crystal  system  theory  remark  result
O vacancy filled by one H in amorphous InGaZnO4  mean across 4 sites, each next to 3 In and 1 Zn, Fermi level at the bottom of the conduction band, with respect to ½O2 and ½H2  DFT-HSE06  a learned potential made the glass; not checked against measurements  E_f (q = +1) 3.39 eV
CH3 on Si-terminated HfSi(210) (b < c < a setting)  -  rev-vdW-DF2  -  change in zero-point energy upon adsorption 0.14 eV; total net Bader charge summed over the adsorbate atoms -0.69 e; work-function difference between the surface with and without the adsorbate, one adsorbate per 1.07 nm² -0.39 eV; highest harmonic vibrational frequency of the adsorbate 2968 cm^-1
gaseous CdH2  name: cadmium dihydride  B2GP-PLYP-D3(BJ)//ωB97X-D3(BJ)  not checked against measurements  vertical IP 10.29 eV; adiabatic ionisation potential (AIP) 10.06 eV
lone Ru adatom on the In-alloyed Ta(110) surface, with In in 25% of top-layer sites  -  r2SCAN+rVV10  the added element's arrangement is assumed  closest Ta separation at the energetically most favourable adsorption site 2.45 Å; Δz from the clean surface's topmost atom, at the most stable binding site 1.20 Å; q_Bader at the most stable adsorption site -0.93 e; magnitude of the adatom's Hirshfeld magnetic moment (spin only) at the lowest-energy site 0.00 Bohr magnetons
T-phase (P42/nmc) Hf0.5Zr0.5O2 (001) film with 8 layers of metal ions and vacuum on both sides  indices based on a 3.6 × 3.6 × 5.2 Å unit cell, layered Hf/Zr ordering, bare surfaces  r2SCAN+rVV10  not checked against measurements; the k-mesh can miss a band edge  mean electron affinity χ of the two faces, referenced to the bulk conduction band minimum 3.45 eV
gaseous NbF3Cl2  name: dichlorotrifluoroniobium  r2SCAN-D4//ωB97X-D3(BJ)  not checked against measurements  vertical IP 11.95 eV; adiabatic ionisation potential (AIP) 10.73 eV; vertical first electron affinity 1.56 eV; adiabatic electron affinity (AEA) 2.46 eV; vertical photodetachment energy of the anion 2.87 eV
clean Al(111) surface after uptake of 3.6 S atoms/nm²  reaction H2S(g) → S(surface) + H2(g), surface unit cell of 0.83 nm²  rev-vdW-DF2//r2SCAN+rVV10  r2SCAN+rVV10 missed its lab check  integral reaction energy at this coverage, averaged from zero coverage -1.83 eV
gas-phase dissociative ionization e⁻ + AlMe2(nPr) → AlMe2 + nPr⁺ (rearranged) + 2 e⁻  -  CCSD(T)//ωB97X-D3(BJ)  not checked against measurements  0 K thermochemical limit for the reaction 10.63 eV